Relaxed structures from a DFT study of an uncharged 180° domain wall in an SnS-type monolayer of Ge2SSe (Ge and S above, Ge and Se below)

They can include metastable forms, forms that only their symmetry keeps from distorting, and reference structures, such as a clean host or a free molecule. Many lattices were held, and may come from another functional.

A free-standing sheet (12 Ge, 6 S and 6 Se atoms), relaxed in r2SCAN+rVV10:
24
Lattice="4.6402 0 0 0 21.8812 0 0 0 17" pbc="T T F"
Se 0.211 0 7.118
Se 0.211 10.941 7.118
Ge 3.017 1.893 7.271
Ge 3.216 5.47 7.257
Ge 3.017 9.047 7.271
Ge 2.045 12.834 7.271
Ge 1.846 16.411 7.257
Ge 2.045 19.988 7.271
Se 0.287 3.634 7.412
Se 0.287 7.307 7.412
Se 0.134 14.574 7.412
Se 0.134 18.247 7.412
Ge 0.211 0 9.546
Ge 0.211 10.941 9.546
S 2.529 1.756 9.564
S 2.642 5.47 9.573
S 2.529 9.185 9.564
S 2.533 12.696 9.564
S 2.42 16.411 9.573
S 2.533 20.125 9.564
Ge 1.051 3.651 9.837
Ge 1.051 7.29 9.837
Ge 4.011 14.591 9.837
Ge 4.011 18.231 9.837

A free-standing sheet (12 Ge, 6 S and 6 Se atoms), relaxed in r2SCAN+rVV10:
24
Lattice="4.6402 0 0 0 21.8812 0 0 0 17" pbc="T T F"
Ge 2.787 1.823 7.202
Ge 2.787 5.47 7.202
Ge 2.787 9.117 7.202
Ge 2.787 12.764 7.202
Ge 2.787 16.411 7.202
Ge 2.787 20.058 7.202
Se 4.534 0 7.363
Se 4.534 3.647 7.363
Se 4.534 7.294 7.363
Se 4.534 10.941 7.363
Se 4.534 14.587 7.363
Se 4.534 18.234 7.363
S 2.2 1.823 9.524
S 2.2 5.47 9.524
S 2.2 9.117 9.524
S 2.2 12.764 9.524
S 2.2 16.411 9.524
S 2.2 20.058 9.524
Ge 0.603 0 9.798
Ge 0.603 3.647 9.798
Ge 0.603 7.294 9.798
Ge 0.603 10.941 9.798
Ge 0.603 14.587 9.798
Ge 0.603 18.234 9.798

A free-standing sheet (12 Ge, 6 S and 6 Se atoms), relaxed in r2SCAN+rVV10:
24
Lattice="4.6402 0 0 0 21.8812 0 0 0 17" pbc="T T F"
Ge 3.278 5.509 7.209
Ge 1.784 16.449 7.209
Ge 3.119 1.99 7.273
Se 0.397 3.676 7.295
Ge 3.155 9.131 7.262
Se 0.453 10.845 7.27
Ge 1.943 12.931 7.273
Se 0.025 14.617 7.295
Ge 1.907 20.072 7.262
Se 4.609 21.786 7.27
Se 0.365 7.319 7.383
Se 0.056 18.259 7.383
S 2.678 5.454 9.525
S 2.384 16.395 9.525
S 2.74 1.904 9.581
S 2.695 9.071 9.592
S 2.322 12.844 9.581
S 2.367 20.012 9.592
Ge 0.946 10.791 9.716
Ge 4.116 21.731 9.716
Ge 1.019 3.649 9.751
Ge 1.086 7.245 9.806
Ge 4.043 14.589 9.751
Ge 3.976 18.186 9.806

A free-standing sheet (12 Ge, 6 S and 6 Se atoms), relaxed in r2SCAN+rVV10:
24
Lattice="4.6402 0 0 0 21.8812 0 0 0 17" pbc="T T F"
Ge 3.202 5.47 7.185
Ge 3.202 9.118 7.185
Ge 1.86 16.41 7.185
Ge 1.86 20.058 7.185
Se 0.194 0.069 7.328
Se 0.228 3.578 7.328
Se 0.311 7.294 7.315
Se 0.228 11.01 7.328
Se 0.194 14.518 7.328
Se 0.111 18.234 7.315
Ge 2.531 1.823 7.393
Ge 2.531 12.764 7.393
S 2.595 5.485 9.497
S 2.595 9.102 9.497
S 2.467 16.426 9.497
S 2.467 20.043 9.497
S 2.531 1.823 9.701
Ge 0.894 3.717 9.742
Ge 1.009 7.294 9.75
Ge 0.894 10.871 9.742
S 2.531 12.764 9.701
Ge 4.168 14.657 9.742
Ge 4.053 18.234 9.75
Ge 4.168 21.811 9.742

A free-standing sheet (20 Ge, 10 S and 10 Se atoms), relaxed in r2SCAN+rVV10:
40
Lattice="4.6402 0 0 0 36.4686 0 0 0 17" pbc="T T F"
Se 0.211 0 7.131
Se 0.211 18.234 7.131
Ge 3.229 5.502 7.221
Ge 3.234 9.117 7.196
Ge 3.229 12.732 7.221
Ge 1.833 23.737 7.221
Ge 1.828 27.351 7.196
Ge 1.833 30.966 7.221
Ge 3.022 1.904 7.279
Ge 3.022 16.33 7.279
Ge 2.04 20.138 7.279
Ge 2.04 34.565 7.279
Se 0.29 3.651 7.413
Se 0.345 7.306 7.357
Se 0.345 10.928 7.357
Se 0.29 14.583 7.413
Se 0.132 21.885 7.413
Se 0.077 25.541 7.357
Se 0.077 29.162 7.357
Se 0.132 32.818 7.413
S 2.65 5.515 9.541
S 2.651 9.117 9.521
S 2.65 12.719 9.541
S 2.412 23.749 9.541
S 2.411 27.351 9.521
S 2.412 30.954 9.541
Ge 0.211 0 9.555
S 2.533 1.774 9.572
S 2.533 16.46 9.572
Ge 0.211 18.234 9.555
S 2.529 20.008 9.572
S 2.529 34.694 9.572
Ge 1.067 3.684 9.833
Ge 1.044 7.317 9.8
Ge 1.044 10.917 9.8
Ge 1.067 14.55 9.833
Ge 3.995 21.918 9.833
Ge 4.018 25.552 9.8
Ge 4.018 29.151 9.8
Ge 3.995 32.785 9.833

A free-standing sheet (20 Ge, 10 S and 10 Se atoms), relaxed in r2SCAN+rVV10:
40
Lattice="4.6402 0 0 0 36.4686 0 0 0 17" pbc="T T F"
Ge 2.787 1.823 7.202
Ge 2.787 5.47 7.202
Ge 2.787 9.117 7.202
Ge 2.787 12.764 7.202
Ge 2.787 16.411 7.202
Ge 2.787 20.058 7.202
Ge 2.787 23.705 7.202
Ge 2.787 27.351 7.202
Ge 2.787 30.998 7.202
Ge 2.787 34.645 7.202
Se 4.534 0 7.363
Se 4.534 3.647 7.363
Se 4.534 7.294 7.363
Se 4.534 10.941 7.363
Se 4.534 14.587 7.363
Se 4.534 18.234 7.363
Se 4.534 21.881 7.363
Se 4.534 25.528 7.363
Se 4.534 29.175 7.363
Se 4.534 32.822 7.363
S 2.2 1.823 9.524
S 2.2 5.47 9.524
S 2.2 9.117 9.524
S 2.2 12.764 9.524
S 2.2 16.411 9.524
S 2.2 20.058 9.524
S 2.2 23.705 9.524
S 2.2 27.351 9.524
S 2.2 30.998 9.524
S 2.2 34.645 9.524
Ge 0.603 0 9.798
Ge 0.603 3.647 9.798
Ge 0.603 7.294 9.798
Ge 0.603 10.941 9.798
Ge 0.603 14.587 9.798
Ge 0.603 18.234 9.798
Ge 0.603 21.881 9.798
Ge 0.603 25.528 9.798
Ge 0.603 29.175 9.798
Ge 0.603 32.822 9.798

A free-standing sheet (20 Ge, 10 S and 10 Se atoms), relaxed in r2SCAN+rVV10:
40
Lattice="4.6402 0 0 0 36.4686 0 0 0 17" pbc="T T F"
Ge 3.3 5.53 7.162
Ge 3.305 9.144 7.16
Ge 3.299 12.75 7.22
Ge 1.762 23.765 7.162
Ge 1.757 27.378 7.16
Ge 1.763 30.985 7.22
Ge 3.129 1.994 7.305
Se 0.409 3.687 7.291
Se 0.415 7.331 7.305
Se 0.416 10.944 7.349
Ge 3.175 16.39 7.301
Se 0.463 18.122 7.297
Ge 1.933 20.228 7.305
Se 0.013 21.922 7.291
Se 0.006 25.565 7.305
Se 0.006 29.178 7.349
Ge 1.887 34.624 7.301
Se 4.599 36.357 7.297
Se 0.379 14.574 7.429
Se 0.043 32.808 7.429
S 2.692 5.515 9.476
S 2.726 9.115 9.487
S 2.726 12.706 9.548
S 2.37 23.749 9.476
S 2.336 27.35 9.487
S 2.336 30.94 9.548
S 2.756 1.935 9.613
S 2.705 16.34 9.628
S 2.306 20.169 9.613
S 2.357 34.574 9.628
Ge 1.043 3.702 9.743
Ge 1.111 7.326 9.748
Ge 0.962 18.078 9.737
Ge 4.019 21.937 9.743
Ge 3.951 25.56 9.748
Ge 4.1 36.312 9.737
Ge 1.119 10.904 9.791
Ge 1.11 14.491 9.848
Ge 3.943 29.138 9.791
Ge 3.952 32.725 9.848

A free-standing sheet (20 Ge, 10 S and 10 Se atoms), relaxed in r2SCAN+rVV10:
40
Lattice="4.6402 0 0 0 36.4686 0 0 0 17" pbc="T T F"
Ge 3.223 9.128 7.145
Ge 3.223 12.753 7.145
Ge 1.839 27.362 7.145
Ge 1.839 30.987 7.145
Ge 3.212 5.486 7.213
Ge 3.212 16.395 7.213
Ge 1.85 23.721 7.213
Ge 1.85 34.629 7.213
Se 0.325 7.309 7.326
Se 0.333 10.941 7.297
Se 0.325 14.572 7.326
Se 0.096 25.543 7.326
Se 0.089 29.175 7.297
Se 0.096 32.806 7.326
Se 0.191 0.061 7.377
Ge 2.531 1.823 7.444
Se 0.231 3.585 7.377
Se 0.231 18.296 7.377
Ge 2.531 20.058 7.444
Se 0.191 21.82 7.377
S 2.598 5.524 9.523
S 2.644 9.144 9.471
S 2.644 12.737 9.471
S 2.598 16.357 9.523
S 2.464 23.758 9.523
S 2.418 27.378 9.471
S 2.418 30.972 9.471
S 2.464 34.592 9.523
Ge 1.037 10.941 9.739
Ge 4.025 29.175 9.739
S 2.531 1.823 9.752
Ge 0.905 3.74 9.786
Ge 1.029 7.358 9.762
Ge 1.029 14.523 9.762
Ge 0.905 18.141 9.786
S 2.531 20.058 9.752
Ge 4.157 21.974 9.786
Ge 4.033 25.592 9.762
Ge 4.033 32.758 9.762
Ge 4.157 36.376 9.786

A free-standing sheet (12 Ge, 6 S and 6 Se atoms), relaxed in PBEsol:
24
Lattice="4.065 0 0 0 23.0746 0 0 0 17" pbc="T T F"
Se 0.185 0 7.212
Se 0.23 3.846 7.245
Se 0.23 7.691 7.245
Se 0.185 11.537 7.212
Se 0.139 15.384 7.245
Se 0.139 19.228 7.245
Ge 2.283 1.927 7.399
Ge 2.362 5.769 7.396
Ge 2.283 9.611 7.399
Ge 2.151 13.464 7.399
Ge 2.073 17.306 7.396
Ge 2.151 21.148 7.399
Ge 0.185 0 9.695
S 2.199 1.904 9.745
Ge 0.513 3.846 9.73
S 2.217 5.769 9.748
Ge 0.513 7.691 9.73
S 2.199 9.634 9.745
Ge 0.185 11.537 9.695
S 2.235 13.441 9.745
Ge 3.921 15.384 9.73
S 2.218 17.306 9.748
Ge 3.921 19.228 9.73
S 2.235 21.171 9.745

A free-standing sheet (12 Ge, 6 S and 6 Se atoms), relaxed in PBEsol:
24
Lattice="4.065 0 0 0 23.0746 0 0 0 17" pbc="T T F"
Se 0.042 0 7.256
Se 0.042 3.846 7.256
Se 0.042 7.692 7.256
Se 0.042 11.537 7.256
Se 0.042 15.383 7.256
Se 0.042 19.229 7.256
Ge 2.307 1.923 7.372
Ge 2.307 5.769 7.372
Ge 2.307 9.614 7.372
Ge 2.307 13.46 7.372
Ge 2.307 17.306 7.372
Ge 2.307 21.152 7.372
Ge 0.403 0 9.744
S 2.052 1.923 9.725
Ge 0.403 3.846 9.744
S 2.052 5.769 9.725
Ge 0.403 7.692 9.744
S 2.052 9.614 9.725
Ge 0.403 11.537 9.744
S 2.052 13.46 9.725
Ge 0.403 15.383 9.744
S 2.052 17.306 9.725
Ge 0.403 19.229 9.744
S 2.052 21.152 9.725

A free-standing sheet (12 Ge, 6 S and 6 Se atoms), relaxed in PBEsol:
24
Lattice="4.065 0 0 0 23.0746 0 0 0 17" pbc="T T F"
Se 0.216 3.848 7.227
Se 0.235 7.692 7.25
Se 0.216 11.535 7.227
Se 0.154 15.385 7.227
Se 0.135 19.229 7.25
Se 0.154 23.072 7.227
Ge 2.217 1.923 7.405
Ge 2.342 5.772 7.393
Ge 2.342 9.611 7.393
Ge 2.217 13.46 7.405
Ge 2.093 17.309 7.393
Ge 2.093 21.149 7.393
S 2.217 1.923 9.748
Ge 0.418 3.849 9.711
S 2.206 5.759 9.744
Ge 0.537 7.692 9.737
S 2.206 9.624 9.744
Ge 0.418 11.534 9.711
S 2.217 13.46 9.748
Ge 4.017 15.386 9.711
S 2.228 17.297 9.744
Ge 3.898 19.229 9.737
S 2.228 21.161 9.744
Ge 4.017 23.072 9.711

A free-standing sheet (20 Ge, 10 S and 10 Se atoms), relaxed in PBEsol:
40
Lattice="4.065 0 0 0 38.4577 0 0 0 17" pbc="T T F"
Se 0.185 0 7.202
Se 0.236 3.844 7.244
Se 0.236 15.385 7.244
Se 0.185 19.229 7.202
Se 0.133 23.073 7.244
Se 0.133 34.614 7.244
Se 0.256 7.691 7.262
Se 0.256 11.538 7.262
Se 0.113 26.92 7.262
Se 0.113 30.767 7.262
Ge 2.32 1.93 7.392
Ge 2.469 5.775 7.385
Ge 2.504 9.614 7.385
Ge 2.469 13.454 7.385
Ge 2.32 17.299 7.392
Ge 2.114 21.159 7.392
Ge 1.965 25.004 7.385
Ge 1.931 28.843 7.385
Ge 1.965 32.683 7.385
Ge 2.114 36.528 7.392
Ge 0.185 0 9.684
S 2.209 1.903 9.737
Ge 0.551 3.854 9.728
S 2.254 5.767 9.738
S 2.27 9.614 9.739
S 2.254 13.461 9.738
Ge 0.551 15.375 9.728
S 2.209 17.325 9.737
Ge 0.185 19.229 9.684
S 2.225 21.132 9.737
Ge 3.883 23.082 9.728
S 2.181 24.996 9.738
S 2.165 28.843 9.739
S 2.181 32.69 9.738
Ge 3.883 34.604 9.728
S 2.225 36.554 9.737
Ge 0.606 7.696 9.75
Ge 0.606 11.533 9.75
Ge 3.829 26.924 9.75
Ge 3.829 30.762 9.75

A free-standing sheet (20 Ge, 10 S and 10 Se atoms), relaxed in PBEsol:
40
Lattice="4.065 0 0 0 38.4577 0 0 0 17" pbc="T T F"
Se 0.042 0 7.256
Se 0.042 3.846 7.256
Se 0.042 7.692 7.256
Se 0.042 11.537 7.256
Se 0.042 15.383 7.256
Se 0.042 19.229 7.256
Se 0.042 23.075 7.256
Se 0.042 26.92 7.256
Se 0.042 30.766 7.256
Se 0.042 34.612 7.256
Ge 2.307 1.923 7.372
Ge 2.307 5.769 7.372
Ge 2.307 9.614 7.372
Ge 2.307 13.46 7.372
Ge 2.307 17.306 7.372
Ge 2.307 21.152 7.372
Ge 2.307 24.998 7.372
Ge 2.307 28.843 7.372
Ge 2.307 32.689 7.372
Ge 2.307 36.535 7.372
Ge 0.403 0 9.744
S 2.052 1.923 9.725
Ge 0.403 3.846 9.744
S 2.052 5.769 9.725
Ge 0.403 7.692 9.744
S 2.052 9.614 9.725
Ge 0.403 11.537 9.744
S 2.052 13.46 9.725
Ge 0.403 15.383 9.744
S 2.052 17.306 9.725
Ge 0.403 19.229 9.744
S 2.052 21.152 9.725
Ge 0.403 23.075 9.744
S 2.052 24.998 9.725
Ge 0.403 26.92 9.744
S 2.052 28.843 9.725
Ge 0.403 30.766 9.744
S 2.052 32.689 9.725
Ge 0.403 34.612 9.744
S 2.052 36.535 9.725

A free-standing sheet (20 Ge, 10 S and 10 Se atoms), relaxed in PBEsol:
40
Lattice="4.065 0 0 0 38.4577 0 0 0 17" pbc="T T F"
Se 0.149 0.001 7.227
Se 0.22 3.845 7.227
Se 0.22 19.23 7.227
Se 0.149 23.074 7.227
Se 0.251 7.689 7.253
Se 0.26 11.537 7.255
Se 0.251 15.385 7.253
Se 0.118 26.918 7.253
Se 0.11 30.766 7.255
Se 0.118 34.614 7.253
Ge 2.217 1.923 7.409
Ge 2.416 5.775 7.385
Ge 2.499 9.617 7.377
Ge 2.499 13.458 7.377
Ge 2.416 17.299 7.385
Ge 2.217 21.152 7.409
Ge 2.019 25.004 7.385
Ge 1.935 28.846 7.377
Ge 1.935 32.687 7.377
Ge 2.019 36.528 7.385
Ge 0.447 3.856 9.71
S 2.231 5.763 9.736
Ge 0.593 7.702 9.74
S 2.269 9.616 9.731
Ge 0.612 11.537 9.744
S 2.269 13.458 9.731
Ge 0.593 15.372 9.74
S 2.231 17.312 9.736
Ge 0.447 19.219 9.71
Ge 3.987 23.085 9.71
S 2.203 24.992 9.736
Ge 3.842 26.931 9.74
S 2.166 28.845 9.731
Ge 3.823 30.766 9.744
S 2.166 32.687 9.731
Ge 3.842 34.601 9.74
S 2.203 36.54 9.736
Ge 3.987 38.448 9.71
S 2.217 1.923 9.752
S 2.217 21.152 9.752

A free-standing sheet (12 Ge, 6 S and 6 Se atoms), relaxed in LDA:
24
Lattice="4.0114 0 0 0 22.9075 0 0 0 17" pbc="T T F"
Se 0.182 0 7.224
Se 0.222 3.819 7.249
Se 0.222 7.635 7.249
Se 0.182 11.454 7.224
Se 0.143 15.273 7.249
Se 0.143 19.089 7.249
Ge 2.243 1.912 7.401
Ge 2.307 5.727 7.398
Ge 2.243 9.542 7.401
Ge 2.134 13.366 7.401
Ge 2.069 17.181 7.398
Ge 2.134 20.996 7.401
Ge 0.182 0 9.698
S 2.172 1.894 9.738
Ge 0.473 3.819 9.725
S 2.184 5.727 9.741
Ge 0.473 7.635 9.725
S 2.172 9.56 9.738
Ge 0.182 11.454 9.698
S 2.204 13.347 9.738
Ge 3.903 15.272 9.725
S 2.193 17.181 9.741
Ge 3.903 19.089 9.725
S 2.204 21.014 9.738

A free-standing sheet (12 Ge, 6 S and 6 Se atoms), relaxed in LDA:
24
Lattice="4.0114 0 0 0 22.9075 0 0 0 17" pbc="T T F"
Se 0.048 0 7.26
Se 0.048 3.818 7.26
Se 0.048 7.636 7.26
Se 0.048 11.454 7.26
Se 0.048 15.272 7.26
Se 0.048 19.09 7.26
Ge 2.272 1.909 7.376
Ge 2.272 5.727 7.376
Ge 2.272 9.545 7.376
Ge 2.272 13.363 7.376
Ge 2.272 17.181 7.376
Ge 2.272 20.999 7.376
Ge 0.388 0 9.74
S 2.033 1.909 9.72
Ge 0.388 3.818 9.74
S 2.033 5.727 9.72
Ge 0.388 7.636 9.74
S 2.033 9.545 9.72
Ge 0.388 11.454 9.74
S 2.033 13.363 9.72
Ge 0.388 15.272 9.74
S 2.033 17.181 9.72
Ge 0.388 19.09 9.74
S 2.033 20.999 9.72

A free-standing sheet (12 Ge, 6 S and 6 Se atoms), relaxed in LDA:
24
Lattice="4.0114 0 0 0 22.9075 0 0 0 17" pbc="T T F"
Se 0.156 -0.002 7.235
Se 0.209 3.82 7.235
Se 0.209 11.452 7.235
Se 0.156 15.274 7.235
Se 0.227 7.636 7.254
Se 0.138 19.09 7.254
Ge 2.188 1.909 7.406
Ge 2.292 5.729 7.396
Ge 2.292 9.542 7.396
Ge 2.188 13.363 7.406
Ge 2.084 17.183 7.396
Ge 2.084 20.996 7.396
S 2.188 1.909 9.74
Ge 0.384 3.82 9.71
S 2.177 5.718 9.738
Ge 0.502 7.636 9.731
S 2.177 9.554 9.738
Ge 0.384 11.451 9.71
S 2.188 13.363 9.74
Ge 3.992 15.274 9.71
S 2.199 17.172 9.738
Ge 3.874 19.09 9.731
S 2.199 21.008 9.738
Ge 3.992 22.905 9.71

A free-standing sheet (20 Ge, 10 S and 10 Se atoms), relaxed in LDA:
40
Lattice="4.0114 0 0 0 38.1792 0 0 0 17" pbc="T T F"
Se 0.182 0 7.215
Se 0.231 3.817 7.249
Se 0.231 15.273 7.249
Se 0.182 19.09 7.215
Se 0.134 22.906 7.249
Se 0.134 34.363 7.249
Se 0.251 7.635 7.265
Se 0.251 11.454 7.265
Se 0.114 26.725 7.265
Se 0.114 30.544 7.265
Ge 2.281 1.915 7.394
Ge 2.419 5.732 7.388
Ge 2.454 9.545 7.388
Ge 2.419 13.358 7.388
Ge 2.281 17.175 7.394
Ge 2.095 21.005 7.394
Ge 1.958 24.822 7.388
Ge 1.923 28.634 7.388
Ge 1.958 32.447 7.388
Ge 2.095 36.264 7.394
Ge 0.182 0 9.688
S 2.183 1.892 9.731
Ge 0.519 3.826 9.724
S 2.224 5.724 9.732
Ge 0.578 7.64 9.744
S 2.24 9.545 9.733
Ge 0.578 11.45 9.744
S 2.224 13.365 9.732
Ge 0.519 15.264 9.724
S 2.183 17.197 9.731
Ge 0.182 19.09 9.688
S 2.193 20.982 9.731
Ge 3.858 22.915 9.724
S 2.152 24.814 9.732
Ge 3.798 26.729 9.744
S 2.136 28.634 9.733
Ge 3.798 30.54 9.744
S 2.152 32.455 9.732
Ge 3.858 34.354 9.724
S 2.193 36.287 9.731

A free-standing sheet (20 Ge, 10 S and 10 Se atoms), relaxed in LDA:
40
Lattice="4.0114 0 0 0 38.1792 0 0 0 17" pbc="T T F"
Se 0.048 0 7.26
Se 0.048 3.818 7.26
Se 0.048 7.636 7.26
Se 0.048 11.454 7.26
Se 0.048 15.272 7.26
Se 0.048 19.09 7.26
Se 0.048 22.908 7.26
Se 0.048 26.725 7.26
Se 0.048 30.543 7.26
Se 0.048 34.361 7.26
Ge 2.272 1.909 7.376
Ge 2.272 5.727 7.376
Ge 2.272 9.545 7.376
Ge 2.272 13.363 7.376
Ge 2.272 17.181 7.376
Ge 2.272 20.999 7.376
Ge 2.272 24.816 7.376
Ge 2.272 28.634 7.376
Ge 2.272 32.452 7.376
Ge 2.272 36.27 7.376
Ge 0.388 0 9.74
S 2.033 1.909 9.72
Ge 0.388 3.818 9.74
S 2.033 5.727 9.72
Ge 0.388 7.636 9.74
S 2.033 9.545 9.72
Ge 0.388 11.454 9.74
S 2.033 13.363 9.72
Ge 0.388 15.272 9.74
S 2.033 17.181 9.72
Ge 0.388 19.09 9.74
S 2.033 20.999 9.72
Ge 0.388 22.908 9.74
S 2.033 24.816 9.72
Ge 0.388 26.725 9.74
S 2.033 28.634 9.72
Ge 0.388 30.543 9.74
S 2.033 32.452 9.72
Ge 0.388 34.361 9.74
S 2.033 36.27 9.72

A free-standing sheet (20 Ge, 10 S and 10 Se atoms), relaxed in LDA:
40
Lattice="4.0114 0 0 0 38.1792 0 0 0 17" pbc="T T F"
Se 0.152 0 7.234
Se 0.213 3.817 7.234
Se 0.213 19.09 7.234
Se 0.152 22.907 7.234
Se 0.244 7.634 7.258
Se 0.252 11.454 7.261
Se 0.244 15.274 7.258
Se 0.121 26.724 7.258
Se 0.112 30.543 7.261
Se 0.121 34.363 7.258
Ge 2.188 1.909 7.406
Ge 2.364 5.732 7.389
Ge 2.445 9.547 7.384
Ge 2.445 13.361 7.384
Ge 2.364 17.175 7.389
Ge 2.188 20.999 7.406
Ge 2.013 24.822 7.389
Ge 1.931 28.636 7.384
Ge 1.931 32.45 7.384
Ge 2.013 36.265 7.389
S 2.188 1.909 9.741
Ge 0.412 3.826 9.708
S 2.2 5.72 9.73
Ge 0.561 7.645 9.735
S 2.236 9.546 9.728
Ge 0.582 11.454 9.741
S 2.236 13.362 9.728
Ge 0.561 15.262 9.735
S 2.2 17.188 9.73
Ge 0.412 19.081 9.708
S 2.188 20.999 9.741
Ge 3.964 22.916 9.708
S 2.176 24.809 9.73
Ge 3.816 26.735 9.735
S 2.14 28.635 9.728
Ge 3.794 30.543 9.741
S 2.14 32.452 9.728
Ge 3.816 34.352 9.735
S 2.176 36.277 9.73
Ge 3.964 38.171 9.708
